Calculated properties

* amorphous phase of In-Ga-Zn-O with 2:1:3 cation stoichiometry, O atom (bonded to 1 In, 1 Ga and 2 Zn; 2.80 Å from the defect) at an O vacancy holding one H (charge -1; as H on metal; the missing O was bonded to 2 In, 1 Ga and 1 Zn; nearest metals In at 1.8 Å, In at 2.2 Å, Ga at 2.4 Å, Zn at 2.8 Å and Zn at 3.4 Å): HSE06 on r²SCAN geometries (remark: such values missed their lab check; a learned potential made the glass; it may ionize in a larger cell; metals trap two of the electrons, and in HSE06 such forms are almost never as stable as charge +1; includes a lasting rearrangement of the glass) C_Q (e²qQ/h) of ¹⁷O 2.89 MHz
* amorphous phase of In-Ga-Zn-O with 2:1:2 cation stoichiometry, O atom (bonded to 2 In and 1 Zn; to 2 In, 1 Ga and 1 Zn without the defect; 3.25 Å from the defect) at an O vacancy holding two H (charge +2; as one H on metal and a hydroxyl; the missing O was bonded to 3 In and 1 Zn; nearest metals Zn at 1.9 Å, In at 2.1 Å, In at 2.2 Å, Ga at 3.7 Å and In at 3.8 Å): HSE06 on r²SCAN geometries (remark: such values missed their lab check; a learned potential made the glass; the sign means little, as η is near 1) C_Q (e²qQ/h) of ¹⁷O -3.88 MHz
* amorphous phase of In-Ga-Zn-O with 3:1:1 cation stoichiometry, O atom (bonded to 2 In and 1 Zn; 3.92 Å from the defect) at an O vacancy with one H 3.9 Å away (charge -1; as H on metal; the missing O was bonded to 2 In and 1 Zn; the metals nearest to the vacant site are Ga at 1.1 Å, Zn at 1.8 Å, Zn at 2.0 Å, In at 3.3 Å and Zn at 3.4 Å): HSE06 on r²SCAN geometries (remark: such values missed their lab check; a learned potential made the glass; it may ionize in a larger cell; metals trap two of the electrons, and in HSE06 such forms are almost never as stable as charge +1) C_Q (e²qQ/h) of ¹⁷O 5.10 MHz
* amorphous gallium zinc oxide with an atomic Ga:Zn ratio of 2:1, O atom (bonded to 2 Ga and 1 Zn at 1.83 to 1.95 Å) (the higher in coupling of 2 such), defect-free, quenched sample 5: r²SCAN (remark: such values missed their lab check; a learned potential made the glass) C_Q (e²qQ/h) of ¹⁷O 5.41 MHz, η_Q 0.64
* amorphous In-Ga-Zn oxide (In:Ga:Zn = 3:2:1), O atom (bonded to 1 In and 2 Zn; 3.81 Å from the defect) at interstitial H (charge -1; as a hydroxyl; nearest metals Ga at 2.4 Å, Ga at 2.5 Å, Zn at 2.5 Å, In at 2.7 Å and In at 2.7 Å): HSE06 on r²SCAN geometries (remark: such values missed their lab check; a learned potential made the glass; it may ionize in a larger cell; metals trap two of the electrons, and in HSE06 such forms are almost never as stable as charge +1) C_Q (e²qQ/h) of ¹⁷O 4.90 MHz
* amorphous In-Ga-Zn oxide (In:Ga:Zn = 1:4:1), O atom (bonded to 2 Ga and 2 Zn; 3.49 Å from the defect) at an O vacancy with one H 3.1 Å away (charge -1; as H on metal; the missing O was bonded to 3 Ga; the metals nearest to the vacant site are Ga at 1.6 Å, Ga at 2.3 Å, Ga at 2.6 Å, Ga at 3.0 Å and Zn at 3.2 Å): LAK on r²SCAN geometries (remark: such values missed their lab check; a learned potential made the glass; it may ionize in a larger cell; metals trap two of the electrons, and in HSE06 such forms are almost never as stable as charge +1; includes a lasting rearrangement of the glass) C_Q (e²qQ/h) of ¹⁷O 2.49 MHz
* amorphous Ga2O3, O atom (bonded to 3 Ga; 2.82 Å from the defect) at an O vacancy holding one H (charge +1; as H on metal; the missing O was bonded to 3 Ga; nearest metals Ga at 1.7 Å, Ga at 2.1 Å, Ga at 2.3 Å, Ga at 3.3 Å and Ga at 3.3 Å): LAK on r²SCAN geometries (remark: such values missed their lab check; a learned potential made the glass) C_Q (e²qQ/h) of ¹⁷O 5.76 MHz
* amorphous phase of In-Ga-Zn-O with 2:3:1 cation stoichiometry, O atom (bonded to 2 In, 1 Ga and 1 Zn; 3.82 Å from the defect) at interstitial H (charge +1; as a hydroxyl; nearest metals Ga at 2.4 Å, Ga at 2.6 Å, In at 2.7 Å, Ga at 2.8 Å and Ga at 3.0 Å): r²SCAN (remark: such values missed their lab check; a learned potential made the glass; the sign means little, as η is near 1) C_Q (e²qQ/h) of ¹⁷O -2.48 MHz, η_Q 0.90
* amorphous indium gallium oxide with an atomic In:Ga ratio of 1:5, O atom (bonded to 3 Ga; 2.90 Å from the defect) at an O vacancy holding one H (charge +1; as H on metal; the missing O was bonded to 4 Ga; nearest metals Ga at 1.9 Å, Ga at 2.2 Å, Ga at 2.3 Å, Ga at 2.5 Å and Ga at 3.3 Å): LAK on r²SCAN geometries (remark: such values missed their lab check; a learned potential made the glass) C_Q (e²qQ/h) of ¹⁷O 5.24 MHz
* amorphous indium zinc oxide with an atomic In:Zn ratio of 1:2, O atom (bonded to 4 In; 2.66 Å from the defect) at an O vacancy with one H 2.5 Å away (charge -1; as H on metal; the missing O was bonded to 1 In and 3 Zn; the metals nearest to the vacant site are In at 1.6 Å, Zn at 1.8 Å, Zn at 1.8 Å, Zn at 2.1 Å and In at 3.4 Å): HSE06 on r²SCAN geometries (remark: such values missed their lab check; a learned potential made the glass; it may ionize in a larger cell; metals trap two of the electrons, and in HSE06 such forms are almost never as stable as charge +1) C_Q (e²qQ/h) of ¹⁷O -1.95 MHz
* amorphous indium gallium oxide with an atomic In:Ga ratio of 1:2, O atom (bonded to 2 In and 1 Ga; 3.13 Å from the defect) at an O vacancy (charge +2; the missing O was bonded to 1 In and 2 Ga; nearest metals Ga at 1.8 Å, In at 2.1 Å, Ga at 2.6 Å, Ga at 3.2 Å and In at 3.3 Å): HSE06 on r²SCAN geometries (remark: such values missed their lab check; a learned potential made the glass; includes a lasting rearrangement of the glass) C_Q (e²qQ/h) of ¹⁷O 5.43 MHz
* amorphous In-Ga-Zn oxide (In:Ga:Zn = 5:1:6), O atom (bonded to 1 In, 1 Ga and 1 Zn at 1.82 to 2.10 Å), defect-free, quenched sample 6: r²SCAN (remark: such values missed their lab check; a learned potential made the glass) C_Q (e²qQ/h) of ¹⁷O 5.31 MHz, η_Q 0.45
* amorphous gallium zinc oxide with an atomic Ga:Zn ratio of 1:2, O atom (bonded to 1 Ga and 2 Zn; 2.82 Å from the defect) at an O vacancy holding one H (charge +1; as H on metal; the missing O was bonded to 1 Ga and 2 Zn; nearest metals Ga at 1.8 Å, Zn at 1.9 Å, Zn at 2.4 Å, Zn at 3.3 Å and Zn at 3.4 Å): r²SCAN (remark: such values missed their lab check; a learned potential made the glass) C_Q (e²qQ/h) of ¹⁷O 4.71 MHz, η_Q 0.59
* amorphous In-Zn oxide (In:Zn = 1:3), O atom (bonded to 4 Zn; 2.93 Å from the defect) at an O vacancy (charge 0; the missing O was bonded to 4 Zn; nearest metals Zn at 1.2 Å, Zn at 1.5 Å, Zn at 2.6 Å, Zn at 3.0 Å and Zn at 3.0 Å): LAK on r²SCAN geometries (remark: such values missed their lab check; a learned potential made the glass; it may ionize in a larger cell; includes a lasting rearrangement of the glass) C_Q (e²qQ/h) of ¹⁷O -2.33 MHz
* amorphous Ga-Zn oxide (Ga:Zn = 5:1), O atom (bonded to 2 Ga and 1 Zn; 3.88 Å from the defect) at interstitial H (charge +1; as a hydroxyl; nearest metals Ga at 2.4 Å, Ga at 2.5 Å, Ga at 2.7 Å, Ga at 3.1 Å and Ga at 3.4 Å): HSE06 on r²SCAN geometries (remark: such values missed their lab check; a learned potential made the glass; includes a lasting rearrangement of the glass) C_Q (e²qQ/h) of ¹⁷O 6.04 MHz
* amorphous indium gallium oxide with an atomic In:Ga ratio of 3:1, O atom (bonded to 3 In at 2.12 to 2.21 Å), defect-free, quenched sample 8: HSE06 on r²SCAN geometries (remark: such values missed their lab check; a learned potential made the glass; the sign means little, as η is near 1) C_Q (e²qQ/h) of ¹⁷O 2.09 MHz
* amorphous phase of In-Ga-Zn-O with 1:2:1 cation stoichiometry, O atom (bonded to 1 In and 2 Ga at 1.85 to 2.11 Å), defect-free, quenched sample 7: r²SCAN (remark: such values missed their lab check; a learned potential made the glass) C_Q (e²qQ/h) of ¹⁷O 4.78 MHz, η_Q 0.75
* amorphous In-Ga-Zn oxide (In:Ga:Zn = 10:1:1), O atom (bonded to 3 In and 1 Ga; 3.45 Å from the defect) at an O vacancy with one H 2.1 Å away (charge -1; as H on metal; the missing O was bonded to 3 In and 1 Zn; the metals nearest to the vacant site are In at 1.6 Å, In at 1.8 Å, Zn at 2.4 Å, In at 2.8 Å and In at 3.5 Å): r²SCAN (remark: such values missed their lab check; a learned potential made the glass; it may ionize in a larger cell; metals trap two of the electrons, and in HSE06 such forms are almost never as stable as charge +1) C_Q (e²qQ/h) of ¹⁷O 2.88 MHz, η_Q 0.20
* amorphous In-Zn oxide (In:Zn = 1:5), O atom (bonded to 1 In and 3 Zn; 2.93 Å from the defect) at interstitial H (charge +1; as a hydroxyl; nearest metals Zn at 2.4 Å, Zn at 2.4 Å, Zn at 2.6 Å, Zn at 2.6 Å and In at 2.7 Å): LAK on r²SCAN geometries (remark: such values missed their lab check; a learned potential made the glass) C_Q (e²qQ/h) of ¹⁷O 1.09 MHz
* InGaZnO₄ in the amorphous phase, O atom (bonded to 1 In and 3 Ga; to 1 In and 2 Ga without the defect; 3.43 Å from the defect) at an O vacancy holding one H (charge -1; as H on metal; the missing O was bonded to 1 In, 1 Ga and 1 Zn; nearest metals Ga at 1.7 Å, Zn at 1.7 Å, In at 2.4 Å, Ga at 2.6 Å and In at 2.9 Å): LAK on r²SCAN geometries (remark: such values missed their lab check; a learned potential made the glass; it may ionize in a larger cell; metals trap two of the electrons, and in HSE06 such forms are almost never as stable as charge +1; the sign means little, as η is near 1) C_Q (e²qQ/h) of ¹⁷O 2.69 MHz
* amorphous phase of In-Ga-Zn-O with 1:3:6 cation stoichiometry, O atom (bonded to 1 In, 1 Ga and 1 Zn; 3.48 Å from the defect) at an O vacancy (charge 0; the missing O was bonded to 1 In, 1 Ga and 2 Zn; nearest metals Zn at 1.6 Å, Zn at 1.7 Å, In at 2.2 Å, Ga at 2.4 Å and Zn at 2.8 Å): LAK on r²SCAN geometries (remark: such values missed their lab check; a learned potential made the glass) C_Q (e²qQ/h) of ¹⁷O 3.09 MHz
* amorphous indium zinc oxide with an atomic In:Zn ratio of 2:1, O atom (bonded to 2 In and 1 Zn; 2.99 Å from the defect) at an O vacancy holding one H (charge +1; as H on metal; the missing O was bonded to 2 In and 2 Zn; nearest metals Zn at 2.2 Å, Zn at 2.3 Å, In at 2.3 Å, In at 2.6 Å and In at 3.0 Å): r²SCAN (remark: such values missed their lab check; a learned potential made the glass) C_Q (e²qQ/h) of ¹⁷O 5.25 MHz, η_Q 0.78
* amorphous In-Ga oxide (In:Ga = 2:1), O atom (bonded to 3 In and 1 Ga; 3.96 Å from the defect) at interstitial H (charge +1; as a hydroxyl; nearest metals Ga at 2.4 Å, In at 2.6 Å, Ga at 2.8 Å, Ga at 2.9 Å and In at 3.0 Å): r²SCAN (remark: such values missed their lab check; a learned potential made the glass; the sign means little, as η is near 1) C_Q (e²qQ/h) of ¹⁷O -1.97 MHz, η_Q 0.90
* amorphous phase of In-Ga-Zn-O with 1:3:2 cation stoichiometry, O atom (bonded to 1 In, 1 Ga and 2 Zn; 3.36 Å from the defect) at an O vacancy (charge 0; the missing O was bonded to 1 In and 2 Ga; nearest metals Ga at 1.8 Å, In at 1.8 Å, Ga at 2.8 Å, Ga at 3.3 Å and Zn at 3.3 Å): HSE06 on r²SCAN geometries (remark: such values missed their lab check; a learned potential made the glass) C_Q (e²qQ/h) of ¹⁷O -2.99 MHz
* amorphous indium zinc oxide with an atomic In:Zn ratio of 1:1, O atom (bonded to 2 In and 2 Zn; 2.82 Å from the defect) at interstitial H (charge -1; as H on metal; nearest metals Zn at 1.7 Å, Zn at 1.7 Å, Zn at 2.1 Å, In at 3.4 Å and Zn at 3.5 Å): LAK on r²SCAN geometries (remark: such values missed their lab check; a learned potential made the glass; usually not the lowest form at this charge; includes a lasting rearrangement of the glass; the sign means little, as η is near 1) C_Q (e²qQ/h) of ¹⁷O -1.55 MHz
* amorphous phase of In-Ga-Zn-O with 5:1:3 cation stoichiometry, O atom (neighbours Zn at 1.92 Å (which has 5 O), In at 2.12 Å (5 O), Zn at 2.13 Å (4 O), In at 2.17 Å (6 O); 2.51 Å from the defect) at interstitial H (charge -1; as H on metal; nearest metals Zn at 1.7 Å, In at 1.9 Å, In at 2.7 Å, In at 3.3 Å and Ga at 3.3 Å): HSE06 on r²SCAN geometries (remark: such values missed their lab check; a learned potential made the glass; usually not the lowest form at this charge) C_Q (e²qQ/h) of ¹⁷O 2.90 MHz, η_Q 0.28
* amorphous In-Ga-Zn oxide (In:Ga:Zn = 2:1:1), O atom (bonded to 1 In, 1 Ga and 1 Zn; 1.80 Å from the defect) at interstitial H (charge +1; as a hydroxyl; nearest metals Zn at 2.5 Å, In at 2.5 Å, Ga at 2.7 Å, In at 2.7 Å and In at 2.9 Å): HSE06 on r²SCAN geometries (remark: such values missed their lab check; a learned potential made the glass; includes a lasting rearrangement of the glass) C_Q (e²qQ/h) of ¹⁷O 4.82 MHz
* amorphous gallium zinc oxide with an atomic Ga:Zn ratio of 1:5, O atom (bonded to 1 Ga and 3 Zn; 2.82 Å from the defect) at an O vacancy (charge +2; the missing O was bonded to 1 Ga and 2 Zn; nearest metals Zn at 2.0 Å, Zn at 2.7 Å, Ga at 2.7 Å, Zn at 2.8 Å and Zn at 3.0 Å): LAK on r²SCAN geometries (remark: such values missed their lab check; a learned potential made the glass; includes a lasting rearrangement of the glass) C_Q (e²qQ/h) of ¹⁷O -3.28 MHz
* amorphous gallium zinc oxide with an atomic Ga:Zn ratio of 1:1, O atom (bonded to 2 Ga and 1 Zn at 1.84 to 1.95 Å), defect-free, quenched sample 4: r²SCAN (remark: such values missed their lab check; a learned potential made the glass) C_Q (e²qQ/h) of ¹⁷O 4.62 MHz, η_Q 0.39